DFT results

DFT-HSE06 run on aluminum ad-atom on a single freestanding sheet of 2H-phase WS2 finished: stable defect charge q (EF = midgap) = 1 e, most positive thermodynamically stable charge = 1 e, minimum stable defect charge q_min = 0.00 e
dielectric-dependent range-separated hybrid r2SCAN run on vacant Se site in free-standing monolayer 2H-WSe2 finished: stable defect charge q (EF = midgap) = 0.00 e, most positive thermodynamically stable charge = 0.00 e, minimum stable defect charge q_min = -1 e
rev-vdW-DF2 run on an adatom of Al on free-standing monolayer 2H-MoTe2 finished: stable defect charge q (EF = midgap) = 1 e
r2SCAN+rVV10 run on S-site P in free-standing 1T-ZrS2 single layer (remark: a further charge may be stable) finished: stable defect charge q (EF = midgap) = -1 e
r2SCAN+rVV10 run on Cl_Se in free-standing monolayer InSe finished: stable defect charge q (EF = midgap) = 1 e
rev-vdW-DF2 run on Fe on Mo's site in free-standing monolayer 2H-MoS2 finished: stable defect charge q (EF = midgap) = 0.00 e
DFT-HSE06 run on Pd on Pt's site beside a vacancy of Se in free-standing monolayer 1T-PtSe2 finished: stable defect charge q (EF = midgap) = 0.00 e, most positive thermodynamically stable charge = 1 e, minimum stable defect charge q_min = -1 e
dielectric-dependent range-separated hybrid r2SCAN run on substitutional Se on the P site in freestanding single-layer black phosphorus finished: stable defect charge q (EF = midgap) = 0.00 e, most positive thermodynamically stable charge = 1 e, minimum stable defect charge q_min = -1 e
rev-vdW-DF2 run on Zn replacing B next to a vacant N site in a free-standing h-BN monolayer finished: stable defect charge q (EF = midgap) = 0.00 e
dielectric-dependent range-separated hybrid r2SCAN run on Zn_Sn in free-standing monolayer SnO (remark: a further charge may be stable) finished: stable defect charge q (EF = midgap) = 0.00 e, most positive thermodynamically stable charge = 0.00 e, minimum stable defect charge q_min = -1 e
r2SCAN+rVV10 run on Pt_Pd in free-standing monolayer penta-PdSe2 finished: stable defect charge q (EF = midgap) = 0.00 e
dielectric-dependent range-separated hybrid r2SCAN run on S-site Sn in free-standing 1T-HfS2 single layer (remark: a further charge may be stable; a charge is only barely stable) finished: stable defect charge q (EF = midgap) = 2 e, most positive thermodynamically stable charge = 2 e, minimum stable defect charge q_min = -2 e